Simulation summary

[r2SCAN+U+rVV10] monoclinic CrBF4Cl (C2/m): mean atomic volume = 14.8 Å³ per atom
[DFT (r2SCAN)] orthorhombic Ga2MgSr (Pnma): mean Bader charge on strontium atoms = 1.36 e, mean Bader charge on magnesium atoms = 1.38 e, mean Bader charge on gallium atoms = -1.37 e